Q: What does DFT-PBEsol give for a rutile cell of 16 TiO$_2$ formula units with 1 Ti replaced with La and 1 H inserted interstitially (lowest arrangement found, stress-free, space group P1, the ideal rutile cell's axes a ≤ b) (remark: not checked against measurements; the rutile cell is partly reconstructed; the rutile cell can't hold a distortion that may lower it; the cell is polar, so this may be a frozen ferroelectric's response; undoped rutile TiO2 comes out much too soft; includes local shifts around the defects)?
A: The ionic polarization from formal charges is 11.8 μC/cm².

Task: estimate the DFT (LDA) result for a perovskite SrTiO$_3$ supercell of 8 formula units with 1 Sr replaced by La and another 1 by Li (lowest arrangement found, stress-free, space group Amm2, pseudocubic axes a ≤ b ≤ c) (remark: not checked against measurements; the cell is polar, so this may be a frozen ferroelectric's response; omits the quantum motion that keeps real SrTiO3 non-polar; includes local shifts around the defects).
Answer: ionic polarization from formal charges 21.0 μC/cm²

Q: What does DFT-PBEsol give for TiO$_2$ (rutile phase, 8-f.u. supercell, 2 Ti replaced with Ge) (one quasi-random cell, stress-free, space group P1, the ideal rutile cell's axes a ≤ b) (remark: not checked against measurements; functionals disagree on whether it's polar; the cell is polar, so this may be a frozen ferroelectric's response; undoped rutile TiO2 comes out much too soft; includes local shifts around the defects)?
A: The ionic polarization from formal charges is 2.2 μC/cm².

Q: What does r²SCAN+rVV10 give for a perovskite SrTiO$_3$ supercell of 8 formula units with 1 Ti replaced by Sc and another 1 by Nb (lowest arrangement found, stress-free, space group P1, pseudocubic axes a ≤ b ≤ c) (remark: not checked against measurements; functionals give different space groups; the cell is polar, so this may be a frozen ferroelectric's response; omits the quantum motion that keeps real SrTiO3 non-polar; includes local shifts around the defects)?
A: The ionic polarization from formal charges is 11.4 μC/cm².

Q: What does DFT (LDA) give for perovskite CaTiO3 with 1 Mg for Ti and 2 Ta for Ti in 8 formula units (lowest arrangement found, stress-free, space group P1, pseudocubic axes a ≤ b ≤ c) (remark: not checked against measurements; the cell is polar, so this may be a frozen ferroelectric's response; includes local shifts around the defects)?
A: The ionic polarization from formal charges is 3.6 μC/cm².

Q: What does DFT-PBEsol give for perovskite BaTiO3 with 2 Sn for Ti in 8 formula units (one quasi-random cell, stress-free, space group Cm, pseudocubic axes a ≤ b ≤ c) (remark: not checked against measurements; the cell is polar, so this may be a frozen ferroelectric's response; includes local shifts around the defects)?
A: The ionic polarization from formal charges is 18.4 μC/cm².

Task: estimate the r²SCAN+rVV10 result for SrTiO$_3$ (perovskite) ((111) film clamped to the lattice of SrRuO3, space group Cc, pseudocubic axes a ≤ b ≤ c) (remark: not checked against measurements; functionals disagree on whether it's polar; the cell is polar, so this may be a frozen ferroelectric's response; omits the quantum motion that keeps real SrTiO3 non-polar).
Answer: ionic polarization from formal charges 10.1 μC/cm²

Task: estimate the r²SCAN+rVV10 result for rutile TiO2 with 4 Hf for Ti in 8 formula units (one quasi-random cell, stress-free, space group Cm, the ideal rutile cell's axes a ≤ b) (remark: not checked against measurements; the cell is polar, so this may be a frozen ferroelectric's response; undoped rutile TiO2 comes out much too soft; includes local shifts around the defects).
Answer: ionic polarization from formal charges 8.7 μC/cm²

Task: estimate the DFT-PBEsol result for rutile TiO2 with 1 Al for Ti and 1 Cl for O in 16 formula units (lowest arrangement found, stress-free, space group Cm, the ideal rutile cell's axes a ≤ b) (remark: not checked against measurements; the rutile cell can't hold a distortion that may lower it; the cell is polar, so this may be a frozen ferroelectric's response; undoped rutile TiO2 comes out much too soft; includes local shifts around the defects).
Answer: ionic polarization from formal charges 5.6 μC/cm²

Task: estimate the r²SCAN+rVV10 result for rutile TiO2 with 1 Ca for Ti and 2 Ta for Ti in 8 formula units (lowest arrangement found, stress-free, space group Cm, the ideal rutile cell's axes a ≤ b) (remark: not checked against measurements; the cell is polar, so this may be a frozen ferroelectric's response; undoped rutile TiO2 comes out much too soft; includes local shifts around the defects).
Answer: ionic polarization from formal charges 11.8 μC/cm²

Task: estimate the DFT (LDA) result for Ba-substituted perovskite SrTiO$_3$ (3 Ba on Sr sites per 4 formula units) (lowest arrangement found, (111) film at 0% biaxial strain, space group Pm, pseudocubic axes a ≤ b ≤ c) (remark: not checked against measurements; for one orientation of the dopants; the cell is polar, so this may be a frozen ferroelectric's response; omits the quantum motion that keeps real SrTiO3 non-polar; includes local shifts around the defects).
Answer: ionic polarization from formal charges 15.5 μC/cm²

Task: estimate the DFT-PBEsol result for SrTiO$_3$ (perovskite) ((001) film clamped to the lattice of SrIrO3, space group Ima2, pseudocubic axes a ≤ b) (remark: not checked against measurements; the cell is polar, so this may be a frozen ferroelectric's response; omits the quantum motion that keeps real SrTiO3 non-polar).
Answer: ionic polarization from formal charges 18.6 μC/cm²

Task: estimate the DFT (LDA) result for TiO$_2$ (rutile) ((110) film strained 50% of the way to the lattice of RuO2, space group Cmm2, the ideal rutile cell's axes a ≤ b) (remark: not checked against measurements; functionals disagree on how polar it is; the cell is polar, so this may be a frozen ferroelectric's response; undoped rutile TiO2 comes out much too soft).
Answer: ionic polarization from formal charges 7.0 μC/cm²

Task: estimate the r²SCAN+rVV10 result for TiO$_2$ (rutile phase, 8-f.u. supercell, 1 Ti replaced with Sn) ((110) film clamped to the lattice of RuO2, space group C2/m, the ideal rutile cell's axes a ≤ b) (remark: not checked against measurements; functionals disagree on whether it's polar; undoped rutile TiO2 comes out much too soft; includes local shifts around the defects).
Answer: ionic polarization from formal charges 0.0 μC/cm²

Task: estimate the DFT-PBEsol result for a perovskite SrTiO$_3$ supercell of 8 formula units with 1 Ti replaced by Ga and another 1 by Nb (lowest arrangement found, stress-free, space group P1, pseudocubic axes a ≤ b ≤ c) (remark: not checked against measurements; the cell is polar, so this may be a frozen ferroelectric's response; omits the quantum motion that keeps real SrTiO3 non-polar; includes local shifts around the defects).
Answer: ionic polarization from formal charges 7.8 μC/cm²

Q: What does DFT (LDA) give for Zn-substituted anatase TiO$_2$ with 1 Zn on the Ti sublattice and 1 vacancy on the O sublattice per 8 f.u. (lowest arrangement found, stress-free, space group Cm, the ideal anatase cell's axes a ≤ b) (remark: not checked against measurements; an anion lies between two sites, so this means little; the cell is polar, so this may be a frozen ferroelectric's response; includes local shifts around the defects)?
A: The ionic polarization from formal charges is 7.1 μC/cm².

Task: estimate the r²SCAN+rVV10 result for rutile TiO2 ((110) film clamped to the lattice of RhO2, space group Cmm2, the ideal rutile cell's axes a ≤ b) (remark: not checked against measurements; the cell is polar, so this may be a frozen ferroelectric's response; undoped rutile TiO2 comes out much too soft).
Answer: ionic polarization from formal charges 26.0 μC/cm²

Q: What does DFT-PBEsol give for a (110)-oriented TiO$_2$/HfO$_2$ superlattice in the rutile structure (1 and 1 cation planes in turn, stress-free, space group Pm, the ideal rutile cell's axes a ≤ b) (remark: not checked against measurements; the cell is polar, so this may be a frozen ferroelectric's response; undoped rutile TiO2 comes out much too soft)?
A: The ionic polarization from formal charges is 19.4 μC/cm².

Q: What does DFT (LDA) give for perovskite BaTiO3 with 3 Sn for Ti in 8 formula units (one quasi-random cell, stress-free, space group Cm, pseudocubic axes a ≤ b ≤ c) (remark: not checked against measurements; the cell is polar, so this may be a frozen ferroelectric's response; includes local shifts around the defects)?
A: The ionic polarization from formal charges is 11.8 μC/cm².

Task: estimate the DFT (LDA) result for TiO$_2$ (rutile) ((111) film at -2% biaxial strain, space group C2/m, the ideal rutile cell's axes a ≤ b) (remark: not checked against measurements; functionals disagree on whether it's polar; undoped rutile TiO2 comes out much too soft).
Answer: ionic polarization from formal charges 0.0 μC/cm²

Task: estimate the r²SCAN+rVV10 result for rutile TiO$_2$ with 1 Sr_Ti and 1 V_O per 16-f.u. cell (lowest arrangement found, stress-free, space group Cm, the ideal rutile cell's axes a ≤ b) (remark: not checked against measurements; the rutile cell is partly reconstructed; the rutile cell can't hold a distortion that may lower it; the cell is polar, so this may be a frozen ferroelectric's response; undoped rutile TiO2 comes out much too soft; includes local shifts around the defects).
Answer: ionic polarization from formal charges 13.5 μC/cm²

Task: estimate the r²SCAN+rVV10 result for rutile TiO2 with 2 Ga for Ti and 1 O vacancy in 8 formula units (lowest arrangement found, (001) film at +2% biaxial strain, space group P1, the ideal rutile cell's axes a ≤ b) (remark: not checked against measurements; the cell is polar, so this may be a frozen ferroelectric's response; undoped rutile TiO2 comes out much too soft; includes local shifts around the defects).
Answer: ionic polarization from formal charges 11.5 μC/cm²

Q: What does r²SCAN+rVV10 give for Zn-substituted perovskite SrTiO$_3$ (1 Zn on Sr sites per 8 formula units) (stress-free, space group Amm2, pseudocubic axes a ≤ b ≤ c) (remark: not checked against measurements; the cell is polar, so this may be a frozen ferroelectric's response; omits the quantum motion that keeps real SrTiO3 non-polar; includes local shifts around the defects)?
A: The ionic polarization from formal charges is 29.3 μC/cm².

Task: estimate the DFT (LDA) result for perovskite SrTiO$_3$ with 1 W substituting for Ti and 1 Sr vacancy per 4 formula units (lowest arrangement found, stress-free, space group P1, pseudocubic axes a ≤ b ≤ c) (remark: not checked against measurements; the cell is polar, so this may be a frozen ferroelectric's response; omits the quantum motion that keeps real SrTiO3 non-polar; includes local shifts around the defects).
Answer: ionic polarization from formal charges 14.7 μC/cm²

Task: estimate the r²SCAN+rVV10 result for rutile-phase TiO$_2$ containing 1 Al and 1 V in place of Ti atoms per 16 formula units (lowest arrangement found, stress-free, space group Cm, the ideal rutile cell's axes a ≤ b) (remark: not checked against measurements; the cell is polar, so this may be a frozen ferroelectric's response; undoped rutile TiO2 comes out much too soft; includes local shifts around the defects).
Answer: ionic polarization from formal charges 8.6 μC/cm²

Task: estimate the DFT (LDA) result for Hf-substituted perovskite CaTiO$_3$ (4 Hf on Ti sites per 8 formula units) (one quasi-random cell, stress-free, space group P1, pseudocubic axes a ≤ b ≤ c) (remark: not checked against measurements; the cell is polar, so this may be a frozen ferroelectric's response; includes local shifts around the defects).
Answer: ionic polarization from formal charges 6.7 μC/cm²

Q: What does DFT (LDA) give for TiO$_2$ (rutile phase, 8-f.u. supercell, 1 Ti replaced with Si) ((110) film clamped to the lattice of RuO2, space group P1, the ideal rutile cell's axes a ≤ b) (remark: not checked against measurements; for one orientation of the dopants; the cell is polar, so this may be a frozen ferroelectric's response; undoped rutile TiO2 comes out much too soft; includes local shifts around the defects)?
A: The ionic polarization from formal charges is 12.8 μC/cm².

Task: estimate the DFT (LDA) result for rutile-phase TiO$_2$ containing 2 Y and 1 W in place of Ti atoms per 8 formula units (lowest arrangement found, stress-free, space group Imm2, the ideal rutile cell's axes a ≤ b) (remark: not checked against measurements; the cell is polar, so this may be a frozen ferroelectric's response; undoped rutile TiO2 comes out much too soft; includes local shifts around the defects).
Answer: ionic polarization from formal charges 12.0 μC/cm²

Q: What does r²SCAN+rVV10 give for rutile TiO$_2$ with 1 Mg_Ti and 1 V_O per 8-f.u. cell (lowest arrangement found, (110) film clamped to the lattice of SnO2, space group P1, the ideal rutile cell's axes a ≤ b) (remark: not checked against measurements; for one orientation of the dopants; the cell is polar, so this may be a frozen ferroelectric's response; undoped rutile TiO2 comes out much too soft; includes local shifts around the defects)?
A: The ionic polarization from formal charges is 12.8 μC/cm².

Q: What does DFT (LDA) give for Ba-substituted perovskite SrTiO$_3$ (1 Ba on Sr sites per 4 formula units) ((001) film at -2% biaxial strain, space group Cmm2, pseudocubic axes a ≤ b) (remark: not checked against measurements; for one orientation of the dopants; the cell is polar, so this may be a frozen ferroelectric's response; omits the quantum motion that keeps real SrTiO3 non-polar; includes local shifts around the defects)?
A: The ionic polarization from formal charges is 17.3 μC/cm².

Task: estimate the DFT (LDA) result for rutile-phase TiO$_2$ containing 1 Mg and 2 Ta in place of Ti atoms per 16 formula units (lowest arrangement found, stress-free, space group Cm, the ideal rutile cell's axes a ≤ b) (remark: not checked against measurements; the rutile cell can't hold a distortion that may lower it; functionals disagree on how polar it is; the cell is polar, so this may be a frozen ferroelectric's response; undoped rutile TiO2 comes out much too soft; includes local shifts around the defects).
Answer: ionic polarization from formal charges 1.5 μC/cm²

Q: What does DFT (LDA) give for perovskite SrTiO3 with 1 La for Sr and 1 Al for Ti in 4 formula units (lowest arrangement found, (001) film clamped to the lattice of SrRuO3, space group P1, pseudocubic axes a ≤ b) (remark: not checked against measurements; for one orientation of the dopants; the cell is polar, so this may be a frozen ferroelectric's response; omits the quantum motion that keeps real SrTiO3 non-polar; includes local shifts around the defects)?
A: The ionic polarization from formal charges is 3.3 μC/cm².